Formula  System  Theory  Remark  Result
polar o-phase (Pca21) Hf<sub>0.5</sub>Zr<sub>0.5</sub>O<sub>2</sub> (010) film with 6 layers of metal ions and vacuum on both sides  polarized along c, alternating planes of hafnium and zirconium, 2 oxygen per 27 Å² of each face exchanged for 2 fluorine apiece  HSE06 on r2SCAN+rVV10 geometries  not checked against measurements; it may have no barrier to the lower form; only metastable; the k-mesh can miss a band edge  ionization energy averaged over both surfaces 8.46 eV; electron affinity averaged over both surfaces 2.87 eV; calculated VBM–CBM gap (counting any surface states) 5.59 eV
polar o-phase (Pca21) HfO<sub>2</sub> (101) film with 8 layers of metal ions and vacuum on both sides  polar c axis, OH⁻ groups added to the positive face and H⁺ ions to the negative face, 1 of each per 36 Å² surface cell  HSE06 on r2SCAN+rVV10 geometries  this method missed its lab check; sensitive to the arrangement of H; the k-mesh can miss a band edge  IE from the bulk valence band edge (P⁺ face) 7.08 eV; ionisation energy from the bulk band edge (polarisation's negative face) 6.80 eV
a free-standing (201) film of 8 cation layers cut from antipolar orthorhombic (Pbca) ZrO2  indexed on a 10.1 × 5.3 × 5.1 Å cell, with 3 H2O taken up on each face per 75 Å² cell  r2SCAN+rVV10  not checked against measurements; sensitive to the arrangement of H; the k-mesh can miss a band edge  ionization energy averaged over both surfaces 6.71 eV; electron affinity averaged over both surfaces 2.41 eV; calculated VBM–CBM gap (counting any surface states) 4.30 eV